Calculated properties

When hcp Y (space group P63/mmc) (no spin) is calculated with r²SCAN, the calculated density is 4.41 g/cc, the cohesive energy (E_coh) is 4.08 eV per atom and the density of states at the Fermi energy is 1.82 per eV per atom. In the lab, Y (P63/mmc) shows a cohesive energy of 4.37 eV per atom (0 K). In the lab, Y (hcp, P63/mmc) shows a density of 4.47 g/cm³ (293 K).